Computed values

* SrLaTaO₅ (space group C2): HSE06 hybrid DFT computed min. direct gap 5.29 eV
* silver bismuth selenide (AgBiSe₂) (space group P3̄m1): HSEsol computed min. direct gap 1.31 eV, crystallographic density D_x 8.12 g cm⁻³, energy above the lowest-energy combination of other phases 22 meV/atom [measured: AgBiSe2 (room-temperature phase, hexagonal, P-3m1): density = 7.94 g/cm³ (298 K, X-ray)]